Simulation summary

Compound	Space group	System	experimental value	Method	Remark	Result
zinc-blende GaP	F$\bar{4}$3m, no. 216	chromium incorporated on the gallium sublattice	GaP (F-43m): defect level above the valence band 0.5 eV (for Cr, donor (0/+), substitutional on cation site), defect level above the valence band 1.85 eV (for Cr, double acceptor (-/=)); GaP (zincblende, F-43m): defect level below the conduction band 0.5 eV (for Cr, deep acceptor, second level)	DD-RSH-CAM	less sure for a partly filled d or f shell; a charge may not be stable; this method missed its lab check	(0/+1) defect level above the top of the valence band 0.11 eV; (0/+1) defect level below the bottom of the conduction band 2.20 eV; (-2/-1) defect level above the top of the valence band 2.29 eV; (-2/-1) defect level below the bottom of the conduction band 0.02 eV
3C-SiC	F$\bar{4}$3m, no. 216	cobalt incorporated on the carbon sublattice	-	DD-RSH-CAM	less sure for a partly filled d or f shell; a lower state may be missing; a charge may not be stable; this method missed its lab check	(-1/0) defect level above the top of the valence band 2.41 eV; (-1/0) defect level below the bottom of the conduction band 0.03 eV